DFT results

r2SCAN gives FeNi2Si in P4/mmm, #123 an imaginary part of the interband dielectric function at 0.5 eV of 64, an imaginary part of the interband dielectric function at 0.75 eV of 57, an imaginary part of the interband dielectric function at 1 eV of 49, an imaginary part of the interband dielectric function at 1.25 eV of 46, an imaginary part of the interband dielectric function at 1.5 eV of 37 and an imaginary part of the interband dielectric function at 2 eV of 36.
r2SCAN predicts that Sr2AgN in Cmcm has an imaginary part of the interband dielectric function at 0.5 eV of 3.2, an imaginary part of the interband dielectric function at 0.75 eV of 0.96, an imaginary part of the interband dielectric function at 1 eV of 2.9, an imaginary part of the interband dielectric function at 1.25 eV of 12, an imaginary part of the interband dielectric function at 1.5 eV of 17 and an imaginary part of the interband dielectric function at 2 eV of 14.
r2SCAN gives In4NiLa in Pmma, #51 an imaginary part of the interband dielectric function at 3 eV of 19 and an imaginary part of the interband dielectric function at 5 eV of 5.9.
r2SCAN predicts that Ir3Co in Imm2, #44 has an imaginary part of the interband dielectric function at 0.5 eV of 96, an imaginary part of the interband dielectric function at 0.75 eV of 64, an imaginary part of the interband dielectric function at 1 eV of 54, an imaginary part of the interband dielectric function at 1.25 eV of 47, an imaginary part of the interband dielectric function at 1.5 eV of 47 and an imaginary part of the interband dielectric function at 2 eV of 41.
r2SCAN predicts that Ga2LaGe in P4/mmm, #123 has an imaginary part of the interband dielectric function at 0.5 eV of 88, an imaginary part of the interband dielectric function at 0.75 eV of 65, an imaginary part of the interband dielectric function at 1 eV of 38, an imaginary part of the interband dielectric function at 1.25 eV of 33, an imaginary part of the interband dielectric function at 1.5 eV of 28 and an imaginary part of the interband dielectric function at 2 eV of 26.
r2SCAN predicts that Ta7Mo5 in Cmmm has an imaginary part of the interband dielectric function at 3 eV of 20 and an imaginary part of the interband dielectric function at 5 eV of 17.
r2SCAN predicts that Al9NiMg in P6_3/mmc, #194 has an imaginary part of the interband dielectric function at 3 eV of 17 and an imaginary part of the interband dielectric function at 5 eV of 3.2.
r2SCAN gives Hf2NbZn2 in C2/m an imaginary part of the interband dielectric function at 3 eV of 16 and an imaginary part of the interband dielectric function at 5 eV of 9.3.
r2SCAN gives Sn4Ga3MgSr2 in P-4m2, #115 an imaginary part of the interband dielectric function at 3 eV of 17 and an imaginary part of the interband dielectric function at 5 eV of 4.3.
r2SCAN+rVV10 gives Ba3N2 in P-3m1, #164 an imaginary part of the interband dielectric function at 0.5 eV of 1.9, an imaginary part of the interband dielectric function at 0.75 eV of 15, an imaginary part of the interband dielectric function at 1 eV of 11, an imaginary part of the interband dielectric function at 1.25 eV of 11, an imaginary part of the interband dielectric function at 1.5 eV of 8.0 and an imaginary part of the interband dielectric function at 2 eV of 4.6.
r2SCAN predicts that In7Rh5 in I4mm, #107 has an imaginary part of the interband dielectric function at 3 eV of 9.2 and an imaginary part of the interband dielectric function at 5 eV of 7.5.
r2SCAN predicts that Al3PdIr2Y3 in P-62m, #189 has an imaginary part of the interband dielectric function at 3 eV of 17 and an imaginary part of the interband dielectric function at 5 eV of 7.4.
r2SCAN gives Sc4SiTe2Se in P2/m, #10 an imaginary part of the interband dielectric function at 3 eV of 7.8 and an imaginary part of the interband dielectric function at 5 eV of 7.9.
r2SCAN+rVV10 gives Ag4Sb3Se8 in R-3m, #166 an imaginary part of the interband dielectric function at 0.5 eV of 19, an imaginary part of the interband dielectric function at 0.75 eV of 4.7, an imaginary part of the interband dielectric function at 1 eV of 2.2, an imaginary part of the interband dielectric function at 1.25 eV of 3.1, an imaginary part of the interband dielectric function at 1.5 eV of 5.5 and an imaginary part of the interband dielectric function at 2 eV of 7.2.
r2SCAN predicts that Pd4Cu5Ag in P4/mmm has an imaginary part of the interband dielectric function at 3 eV of 9.3 and an imaginary part of the interband dielectric function at 5 eV of 5.4.
r2SCAN predicts that Mo4V3Ti in P4/mmm, #123 has an imaginary part of the interband dielectric function at 3 eV of 22 and an imaginary part of the interband dielectric function at 5 eV of 15.
r2SCAN gives RuMgLa4 in F-43m, #216 an imaginary part of the interband dielectric function at 0.5 eV of 108, an imaginary part of the interband dielectric function at 0.75 eV of 72, an imaginary part of the interband dielectric function at 1 eV of 57, an imaginary part of the interband dielectric function at 1.25 eV of 40, an imaginary part of the interband dielectric function at 1.5 eV of 31 and an imaginary part of the interband dielectric function at 2 eV of 21.
r2SCAN+rVV10 predicts that La2Ge2Se in R-3m, #166 has an imaginary part of the interband dielectric function at 3 eV of 8.3 and an imaginary part of the interband dielectric function at 5 eV of 11.
r2SCAN gives ZnPd6As2 in C2/m, #12 an imaginary part of the interband dielectric function at 3 eV of 9.8 and an imaginary part of the interband dielectric function at 5 eV of 6.5.
r2SCAN gives Ti3GeN in Cmcm, #63 an imaginary part of the interband dielectric function at 0.5 eV of 55, an imaginary part of the interband dielectric function at 0.75 eV of 36, an imaginary part of the interband dielectric function at 1 eV of 31, an imaginary part of the interband dielectric function at 1.25 eV of 27, an imaginary part of the interband dielectric function at 1.5 eV of 24 and an imaginary part of the interband dielectric function at 2 eV of 17.
r2SCAN predicts that Sc8CP3S3 in R-3m, #166 has an imaginary part of the interband dielectric function at 0.5 eV of 29, an imaginary part of the interband dielectric function at 0.75 eV of 11, an imaginary part of the interband dielectric function at 1 eV of 7.6, an imaginary part of the interband dielectric function at 1.25 eV of 7.1, an imaginary part of the interband dielectric function at 1.5 eV of 5.7 and an imaginary part of the interband dielectric function at 2 eV of 3.6.
r2SCAN gives Al3Pt4MgY2 in P-4m2, #115 an imaginary part of the interband dielectric function at 3 eV of 9.0 and an imaginary part of the interband dielectric function at 5 eV of 7.6.
r2SCAN predicts that InPd3Nb12 in Pmmm, #47 has an imaginary part of the interband dielectric function at 3 eV of 15 and an imaginary part of the interband dielectric function at 5 eV of 11.
r2SCAN gives MgCu4Al8 in I4/mmm an imaginary part of the interband dielectric function at 3 eV of 13 and an imaginary part of the interband dielectric function at 5 eV of 5.0.